DFT results

Task: estimate the r2SCAN result for the (31-2) surface plane of C4Hf4Zr in C2/m.
Answer: work function 3.47 eV

Q: What does r2SCAN give for AuC3Nb2Ta2 in P63/mmc?
A: The mean ε2 of the transitions between bands from 800 to 2500 nm is 42.8, the mean absorption of a small sphere in water from 700 to 1350 nm is 3.6 μm² per μm³ and the mean absorption of a small sphere in water from 400 to 700 nm is 14.5 μm² per μm³.

Task: estimate the r2SCAN+D4 result for Bi4Se2Te in R-3m.
Answer: magnetic moment 0.00 μB/atom

Q: What does HSEsol give for BeCu2SiTe4 in I-4?
A: The calculated least direct gap is 1.78 eV, the density is 5.74 g/cm³ and the energy above competing phases is -14 meV/atom.

Task: estimate the r2SCAN result for Bi2O2Se in I4/mmm.
Answer: calculated Kane energy of the transition across the least direct gap 5.88 eV

Q: What does r2SCAN give for Gd5Y3O12 in C2?
A: The shear modulus is 61 GPa and the Young's modulus is 161 GPa.

Task: estimate the r2SCAN result for Cu2TiO3 in Cmc21.
Answer: shear modulus 12 GPa and Young's modulus 32 GPa

Task: estimate the r2SCAN result for ScAsS in P4/nmm.
Answer: calculated band gap 0.00 eV

Task: estimate the linear response in r2SCAN result for Al2CuTi in P4/mmm.
Answer: electron-phonon coupling λ 0.192

Q: What does r2SCAN give for CaZn2P2 in P-3m1?
A: The shear modulus is 51 GPa and the Young's modulus is 124 GPa.

Q: What does PBEsol give for B3CHf3 in Cmcm?
A: The magnetic moment is 0.00 μB/atom.

Q: What does r2SCAN give for ordered CoGe0.5Si0.5 in P21?
A: The width of the hyperbolic range of photon energy is 0.00 eV, the chroma C* is 11, the lightness L* is 74, the redness a* is 1, the yellowness b* is 11 and the share of sunlight that a flat surface absorbs is 53 %.

Q: What does HSE06 give for BaAu2Se2 in I41/amd?
A: The calculated band gap is 2.36 eV.

Q: What does HSE06 give for Se2Sn in P21/c?
A: The calculated band gap is 2.32 eV.
Experiment gives Se2Sn (trigonal, P-3m1) a band gap of 0.97 eV.

Task: estimate the r2SCAN result for As2S4Sr in P1.
Answer: volume 26.3 Å³/atom

Q: What does r2SCAN+rVV10 give for S2Ta in P-6m2 (remark: the magnetic order is undecided)?
A: The largest atomic moment is 0.32 μB, the magnetisation is 0.13 T, the size of the spin polarisation at Fermi level is 53 % and the lead of parallel spins over the best other order is 1 meV per magnetic atom.

Q: What does r2SCANh, of the electrons alone, at long wavelengths give for ilmenite-type BiNaO3?
A: The birefringence is 0.340 and the refractive index is 1.938.

Task: estimate the r2SCAN result for the (001) surface plane of BFeMn in C2/m.
Answer: surface energy 2.33 J/m2

Task: estimate the the Boltzmann equation for a metal (on r2SCAN's electron-phonon coupling, with PBEsol's spin-orbit correction) result for NiAs-type ScTe in P63/mmc.
Answer: mean free path of electrons at 300 K in r2SCAN, with any correction for spin-orbit coupling 4.8 nm, phonon-limited resistivity at 300 K in r2SCAN, with any correction for spin-orbit coupling 43.59 μΩ cm, resistivity at 300 K of a square wire 8 nm wide in r2SCAN, with any correction for spin-orbit coupling 38.3 μΩ cm, Drude lifetime of the electrons at 300 K in r2SCAN, with any correction for spin-orbit coupling 11.5 fs, ratio of the highest to the lowest resistivity by direction 2.16 and phonon-limited resistivity at 300 K along the best direction 27.99 μΩ cm

Task: estimate the r2SCAN result for AgLaOTe in P4/nmm.
Answer: formation energy -2.12 eV/atom

Task: estimate the r2SCAN+rVV10, from the optical spectrum result for SbSc5Se4 in Immm.
Answer: plasma energy of the free electrons 4.74 eV

Task: estimate the Boltzmann equation in r2SCAN, with Hf's mass set to 91.2 result for HfP2Sr in R-3m (temperature: 350, mass of: Hf, mass: 91.2) (remark: without scattering by electrons; metallic, and in good metals electrons carry most of the heat; the lattice part leaves out scattering by electrons, so may be too high).
Answer: mean lattice thermal conductivity at 350 K by the Boltzmann equation in r2SCAN, with one element's mass changed 9.04 W/(m K), lattice thermal conductivity in its best direction at 350 K by the Boltzmann equation in r2SCAN, with one element's mass changed 9.18 W/(m K), lattice thermal conductivity in its worst direction at 350 K by the Boltzmann equation in r2SCAN, with one element's mass changed 8.76 W/(m K), ratio of the best direction's lattice thermal conductivity to the worst's at 350 K by the Boltzmann equation in r2SCAN, with one element's mass changed 1.05, mean lattice thermal conductivity with one isotope of each element at 350 K by the Boltzmann equation in r2SCAN, with one element's mass changed 9.12 W/(m K) and lattice thermal conductivity along a at 350 K by the Boltzmann equation in r2SCAN, with one element's mass changed 9.18 W/(m K)

Task: estimate the HSE06 result for Mg2GaSbN4 in Pmn21.
Answer: magnetic moment 0.00 μB/atom

Q: What does r2SCAN give for MgNiSi2 in P21/m?
A: The bulk modulus is 114 GPa.